formula; space group; case; method; remark; result
free-standing (001) slab of polar orthorhombic (Pca21) HfO2 with 6 cation layers; -; polar axis c, at -3% biaxial strain, bare, faces named by its polarization as cut; r2SCAN+rVV10; "not checked against measurements; the film left that phase as it relaxed, and what it became depends on the search"; "distance between cation planes 1 and 2, counting from the positively polarised side 2.671 Å; distance between cation planes 2 and 3, counting from the positively polarised side 2.637 Å; distance between cation planes 3 and 4, counting from the positively polarised side 2.632 Å; distance between cation planes 4 and 5, counting from the positively polarised side 2.651 Å; distance between cation planes 5 and 6, counting from the positively polarised side 2.680 Å"
hydroxylated α-Al2O3(0001), with 15.3 bridging OH per nm², after replacing 10.2 OH per nm² by Br; -; reaction OH(surface) + 1/2 Br2(g) → Br(surface) + 1/2 O2(g) + 1/2 H2(g), 1.37 nm² cell; RPBE//r2SCAN+rVV10; "not checked against measurements; a rebuilt layer, which a real surface needn't reach"; avg. reaction energy, zero to current coverage 2.12 eV
AlNi; Pm-3m, No. 221; free-standing (111) slab, 0.74 nm thick,, 9 atomic layers, both faces Al-terminated, with 7.1 Cl atoms/nm² adsorbed in an ordered layer on the top face; r²SCAN; -; "adsorbate height h_Cl measured from the film's topmost atom 2.08 Å; d_min(Cl_ads–Al) 2.08 Å"
planar-constrained hexagonal h-AlN with 33.3% of the cations replaced by Lu; -; clamped to the wurtzite phase's (0001) plane at -3% biaxial strain, one quasi-random Al32Lu16N48 cell; r2SCAN+rVV10; -; "effective coordination number around Al 3.3; d_mean(Al), bond length 1.802 Å; effective coordination number around Lu 3.9; d_mean(Lu), bond length 2.105 Å; effective coordination number around N 2.9; d_mean(N), bond length 1.844 Å"
perovskite SrTiO3 supercell of 4 formula units with 1 Ti replaced by In and 1 H added interstitially; -; lowest arrangement found, stress-free, space group P1, pseudocubic axes a ≤ b ≤ c; r2SCAN+rVV10; "not checked against measurements; the cell is polar, so this may be a frozen ferroelectric's response; omits the quantum motion that keeps real SrTiO3 non-polar; includes local shifts around the defects"; polarization P from ionic displacements and formal charges 13.5 μC/cm²
surface vacancy on fcc Al(210); -; in a larger cell of 180 sites, ideal cut; r²SCAN; "this method missed its lab check on pure metals' adatoms; this ideal face wouldn't be stable in equilibrium"; "migration barrier along [001] 0.62 eV; energy barrier to migration at right angles to [001] 0.62 eV"
a parallel bilayer of InSe in AbbA AbbA stacking; -; at +4% biaxial strain, sites lettered from the bottom, anions in capitals; HSE06-D3(BJ) on r2SCAN+rVV10 geometries; "not checked against measurements; sensitive to the layer spacing, which this method didn't relax"; relative stacking energy (AbbA BccB set to zero) 166.34 meV per unit cell
amorphous mixed oxide of indium, gallium and zinc in the atomic proportions 2:1:1; -; "O atom (bonded to 3 In and 1 Ga; 3.89 Å from the defect) at interstitial H (charge +1; as a hydroxyl; nearest metals Ga at 2.4 Å, In at 2.5 Å, Zn at 2.6 Å, In at 2.6 Å and Zn at 3.0 Å)"; HSE06 on r2SCAN geometries; "such values missed their lab check; a learned potential made the glass"; oxygen-17 quadrupolar coupling C_Q 1.98 MHz
densified non-crystalline SiO2; -; one Ne atom, at one cell's bottleneck, in a ring of 10 Si and 10 O atoms, centred 1.84 Å from the nearest atom of the undisturbed glass, closest contact Ne to O 2.28 Å; r2SCAN+rVV10; "not checked against measurements; the glass is a bond-switching model"; "activation energy for permeation, from the gas phase to the top of the easiest path through the glass 0.77 eV; Ea for diffusion (highest transition state on the easiest route through the glass vs. the most stable site) 0.91 eV; zero-point vibrational energy correction to the permeation barrier height 0.03 eV"
otherwise H-passivated 4H-SiC(000-1) surface with bilayer-high steps; -; reaction Cl* + H* → HCl(g) (recombinative desorption) at an atom of a step's edge and the lower terrace's nearest (Si-Cl and C-H), 2.62 nm² cell; rev-vdW-DF2//r2SCAN+rVV10; not checked against measurements; "net reaction energy to the desorbed, separated products 4.46 eV; reaction energy with products still adsorbed 4.06 eV; product desorption energy 0.40 eV"
Mg atom at the [1-100]-axis symmetric tilt grain boundary on the (11-21) plane of hcp Ru; -; one solute atom per 0.84 nm²; r²SCAN; "not checked against measurements; the host has moments that may be an artifact"; surface segregation energy from a substitutional site in bulk Ru, solute at its most stable site on either fracture surface (negative if bound) -2.31 eV
Re_Zr in free-standing monolayer 1T-ZrS2; -; -; dielectric-dependent range-separated hybrid r2SCAN; such values missed their lab check; "trap level Et − Ev (-/2-) 2.62 eV; trap depth Ec − Et (-/2-) 0.24 eV; (-1/-2) charge transition level relative to the vacuum level -4.89 eV"
gaseous VOCl3; -; name: trichlorooxovanadium; ωB97X-D3(BJ); -; "zero-point energy 0.226 eV; smallest harmonic wavenumber 128 cm⁻¹; maximum harmonic wavenumber ν̃_max 1190 cm⁻¹"
amorphous In-Zn mixed oxide with a molar In-to-Zn ratio of 1:5; -; "Zn atom (neighbours O at 1.91, 1.96 and 2.00 Å; H at 1.70 Å; nearest metal Zn at 2.84 Å; 1.7 Å from the defect) at an O vacancy holding two H (charge +2; as one H on metal and a hydroxyl; the missing O was bonded to 1 In and 3 Zn; nearest metals Zn at 1.9 Å, Zn at 2.2 Å, In at 2.3 Å, Zn at 2.8 Å and Zn at 3.1 Å)"; r²SCAN; "such values missed their lab check; a learned potential made the glass; the sign means little, as η is near 1"; "C_Q(⁶⁷Zn) 12.2 MHz; quadrupolar asymmetry parameter ηQ 0.88"
diamond cubic Si; Fd-3m; In on Si's site next to Sn on Si's site, charge 0, spin 1/2, about C3v symmetry, nucleus: Si with 4 Si at 2.35 to 2.36 Å, 5.86 Å from the atom with the most spin, mean of 3 alike; HSE06; -; "Voronoi spin population of the atom 0.015 electrons; s contribution to the site's PAW-sphere spin magnetisation 0.001 electrons; site-projected net spin of p character (PAW sphere) 0.006 electrons; d-orbital spin population in the atom's PAW sphere 0.001 electrons"
niobium-doped 2H-WSe2 (P63/mmc) at a doping level of 6.7×10²⁰ atoms/cm³ (4.17% W-site substitution); -; bulk layered crystal, periodic array of neutral dopants, at the undoped r2SCAN+rVV10 lattice, no spin-orbit coupling; HSE06 on r2SCAN+rVV10 geometries; "not checked against measurements; the sampled k-points may miss some valleys"; hole Fermi energy (Ev − EF) with the acceptors replaced by host atoms and their holes compensated by jellium 0.310 eV
reaction 3 RhCp(CO)2(g) + 8 SiH3Cl(g) → Rh3Si4(s) + 3 CpH(g) + 4 SiCl2(g) + 6 CO(g) + 21/2 H2(g); -; -; ωB97M-V with measured sublimation enthalpies and rev-vdW-DF2's formation energy of the solid; this method missed its lab check; ΔH_rxn(298 K) 0.83 eV
zinc-blende InP; F-43m, No. 216; B incorporated on the P sublattice (B_{P}), charge -2, no free-carrier scattering, 1e20 defects/cm³; r2SCAN + T-matrix and Boltzmann transport; this method missed its lab check on dopants that give free carriers; lattice thermal conductivity κL at 300 K in the mass-only approximation for defect scattering 60.2 W/mK
HCO adsorbed on CO-precovered Rh(111) with 6.0 CO per nm²; -; 1.01 nm² cell; rev-vdW-DF2; this method missed its lab check on clean surfaces; ΔEf (vs. CH4(g), H2O(g), H2(g)) 1.19 eV
gaseous SiCl(OH)⁺; -; doublet, cation of: chloro(hydroxo)silicon; ωB97X-D3(BJ); -; zero-point energy 0.422 eV
near-interface oxygen vacancy in a-HfO2/a-In3GaZn2O8; -; 0.8 Å into the amorphous HfO2 from interface 1, total charge +2, reaction: H in the O vacancy + H on a nearby anion → the vacancy + H2; HISS + transition-state theory with a kT/h prefactor; "one path at one site in one model; may include a change elsewhere in the stack; not checked against measurements"; "base-10 logarithm of the reverse rate constant (s⁻¹) including zero-point energy at 125 °C 1.2; base-10 logarithm of the reverse rate constant (s⁻¹) including zero-point energy at 400 °C 6.2"
Cl-covered Si(001)-2×1; -; reaction GeH2(g) + Cl* → GeH2Cl* (insertion in a surface bond) at a surface Ge atom next to Si, 2.36 nm² cell; ωB97M-V//r2SCAN+rVV10; not checked against measurements; "adsorption energy before reaction (negative if bound) -0.48 eV; energy change on going from the separated reactants to the product -2.08 eV"
2H-AlN; -; B–N defect pair (B_{Al}–N_{i}), in its lowest form at each charge; HSE06; not checked against measurements; "formation enthalpy change ΔHf of the defect (q = -1, EF = E_VBM) at -1.5% hydrostatic volumetric strain 7 meV; formation enthalpy change ΔHf of the defect (q = -1, EF = E_VBM) at +1.5% hydrostatic volumetric strain -10 meV; formation energy at -2% (001) biaxial strain relative to the unstrained crystal, charge state -1, Fermi level at the valence band maximum 210 meV; formation energy at +2% (001) biaxial strain relative to the unstrained crystal, charge state -1, Fermi level at the valence band maximum -302 meV; E_form(ε = -1%) − E_form(ε = 0), uniaxial σ ∥ [100], q = -1, EF = EV, lowest-energy orientation -46 meV; E_form(ε = +1%) − E_form(ε = 0), uniaxial σ ∥ [100], q = -1, EF = EV, lowest-energy orientation -108 meV"
the transition state for diffusion of O into the Al-terminated θ-CuAl2(001) surface; -; 1.4 O atoms/nm², between its most stable site up to 2.15 Å deep and that 2.15 to 5 Å deep; rev-vdW-DF2; -; "frequency ν of the softer of the two O vibrations perpendicular to the diffusion path, host held fixed 198 cm⁻¹; O vibrational frequency (higher of two transverse modes, frozen lattice) 733 cm⁻¹"
the I2 stacking fault on (0001) in a random wurtzite Ga0.75In0.25N alloy; -; without segregation; PBEsol on r2SCAN geometries; the same calculation in r2SCAN missed its lab check; specific fault energy 48.0 mJ/m²
a-SiO2 with OH:Si = 1:6 (Si36O75H6 cell); -; reaction Si-OH + NH3 → Si-NH2 + H2O of one molecule with one Si-OH bond, at one 1.61 Å bond picked for a low transition state, with the attacked Si bonded to 4 O, and the leaving O to 1 H and 1 Si at an angle of 125° to the bond, before the molecule comes; r2SCAN+rVV10; the glass is a bond-switching model; "QTAIM charge of the attacked Si center 3.26 e; QTAIM charge of the leaving O atom -1.48 e"
HfO2 in the polar orthorhombic Pca2_1 structure with La replacing 3.12% and Al replacing 3.12% of the cations, charge-balanced by vacancies on 1.56% of the O sites; -; stress-free, one quasi-random Hf30LaAlO63 cell, uniform polarization reversal through the tetragonal structure; LDA; "not checked against measurements; the tetragonal structure is distorted"; "energy barrier for polarization reversal 50.4 meV per formula unit; energy of the polarization-reversed state with respect to the starting state, for a fixed dopant arrangement 24.9 meV per formula unit; spontaneous polarisation along c, taken as half the switched charge 51.3 μC/cm²"
amorphous mixed oxide of indium, gallium and zinc in the atomic proportions 5:1:6; -; "Zn atom (bonded to 4 O; 3.32 Å from the defect) at an O vacancy holding one H (charge -1; as H on metal; the missing O was bonded to 1 In and 3 Zn; nearest metals Zn at 1.6 Å, Zn at 1.8 Å, In at 2.0 Å, Zn at 2.2 Å and Zn at 3.1 Å)"; HSE06 on r2SCAN geometries; "such values missed their lab check; a learned potential made the glass; it may ionize in a larger cell; metals trap two of the electrons, and in HSE06 such forms are almost never as stable as charge +1"; C_Q(⁶⁷Zn) 25.6 MHz
two-atom system of uncharged Rb and Os in free space; -; lowest electronic state found, head-on collision, by centre-of-mass energy; scalar-relativistic LDA; not checked against measurements; "apsis of the collision at 300 eV 0.939 Å; apsis of the collision at 1000 eV 0.696 Å; apsis of the collision at 3000 eV 0.513 Å"
amorphous Si3N4 with 4.3 NH2 and 4.3 NH per nm²; -; reaction N-H* + Hf(NMe2)4 → N-Hf(NMe2)3* + HNMe2 (first ligand exchange), 1.16 nm² cell; ωB97M-V//r2SCAN+rVV10; "not checked against measurements; its edge-sharing tetrahedra may be unusually reactive; one patch of a glass that a learned potential made"; "reaction energy from separated reactants to separated products -0.85 eV; reaction energy from separated reactants to adsorbed products, before desorption -1.63 eV; product desorption energy 0.78 eV"
gaseous GaMe2(OSiMe3); -; name: dimethyl(trimethylsiloxo)gallium; binary-encounter-Bethe (BEB) theory on Hartree-Fock orbitals with an ωB97M-V threshold; not checked against measurements; "maximum total ionisation cross section by electron impact 21.7 Å²; electron energy at the peak of the ionisation cross section 76 eV"
gaseous WO2(NMe2)2; -; name: bis(dimethylamido)dioxotungsten; binary-encounter-Bethe (BEB) theory on Hartree-Fock orbitals with an ωB97M-V threshold; "not checked against measurements; Hartree-Fock's electronic state may differ from DFT's"; "total cross section for ionization by electron impact at 10 eV 0.251 Å²; total cross section for ionization by electron impact at 12 eV 0.648 Å²; total cross section for ionization by electron impact at 15 eV 1.84 Å²; total cross section for ionization by electron impact at 20 eV 5.90 Å²; total cross section for ionization by electron impact at 30 eV 12.7 Å²; total cross section for ionization by electron impact at 50 eV 18.9 Å²"